[r²SCAN] NaLa2C3O9F (P-6m2): formation energy per atom = -2.6 eV/atom
[LDA] BeCd2STe2 (Cm): theoretical bandgap energy = 1.0 eV
[r²SCAN] BeZnSn2P2As2 (P1) (remark: doubtful): m_e* = 0.24 m_e
[LDA] YAlPAs (R3m) (remark: doubtful: it includes the strain energy of another functional's geometry): formation energy per atom = -0.7 eV/atom